Simulation summary

1. aqueous [Pt(C2HO4)(H2O)3]⁺, square planar, singlet, ligand bound by 1 carboxyl O, protonated at carboxyl O; ligand, in any protonation state: oxalate: ωB97M-V/SMD//B3LYP-D4 with no outer waters Wiberg bond order from Pt to the ligand's carboxyl O 0.43, lowest Wiberg bond order from Pt to water 0.34, highest Wiberg bond order from Pt to water 0.40